Simulation summary

compound, space group, measured, method, remark, formation energy [eV per atom]
rhombohedral Y2AsTe, R-3m, -, optB86b-vdW, doubtful: it includes the strain energy of another functional's geometry, -1.6
cubic MgPt2, Fd-3m, -, WC, -, -0.5
monoclinic Ca2N2S, C2/c, -, GGA-PBEsol, -, -1.2
ZrO2, P3121, ZrO2 (phase not stated): formation enthalpy -1097 kJ/mol (298 K), GGA-PBEsol, -, -3.2
tetragonal Y2NiGa, P4/mmm, -, RPA@r2SCAN, -, -0.6
monoclinic B4N2PAs, Cm, -, HSE06 hybrid DFT, doubtful: it includes the strain energy of another functional's geometry, -0.1
tetragonal AuLi2S2, I4/mmm, -, vdW-DF, -, -0.9
monoclinic Cu2ZnSiS2Te2, C2, -, rSCAN, doubtful: it includes the strain energy of another functional's geometry, -0.4